{"compound": "orthorhombic Au2S3 (010)", "space_group": "#43", "system": "t_film = 10.8 Å", "method": "PBE+D4", "remark": "doubtful: it includes the strain energy of another functional's geometry", "surface energy σ [J m-2]": 0.70}
{"compound": "Sb2STe2", "system": "neutral missing Sb atom (3-fold site) in a sheet, supercell of 35 atoms", "method": "PBEsol", "remark": "doubtful", "total spin magnetic moment of the cell [Bohr magnetons]": 0.000, "maximum local spin moment [Bohr magnetons]": 0.000}
{"compound": "SiGe3H", "system": "sheet", "method": "HSE06", "calculated electronic band gap [eV]": 1.06}
{"compound": "tetragonal CaCo2P2 (100)", "space_group": "#139", "system": "t_film = 5.7 Å", "method": "CHGNet 0.3.0 (machine-learned potential)", "surface energy σ [J m-2]": 0.97}
{"compound": "Al5As2Sb3", "space_group": "I-4m2", "method": "PBEsol", "formation energy [eV atom⁻¹]": -0.21}
{"compound": "Pb3SeTe2", "space_group": "P-3m1", "system": "(10-10) surface, 11.8 Å film", "method": "PET-OMat-S (machine-learned potential)", "surface energy σ [J m-2]": 0.32}
{"compound": "Cu", "method": "PBE", "average DOS within approximately ±0.2 eV of the Fermi level [states/eV per atom]": 0.293, "avg. Fermi velocity vF [10⁵ m/s]": 11.25}
{"compound": "orthorhombic TiNbO4 (100)", "space_group": "#65", "system": "t_film = 10.0 Å", "method": "optB88-vdW", "remark": "doubtful: it includes the strain energy of another functional's geometry", "surface energy σ [J m-2]": 1.18}